First-principles data

1. amorphous InGaZnO4 of low density (4.75 g/cm³), In atom (bonded to 6 O at 2.11 to 2.61 Å), defect-free, quenched sample 8: r²SCAN with semicore states (remark: such values missed their lab check, which had only other elements; a learned potential made the glass) ¹¹⁵In C_Q 306 MHz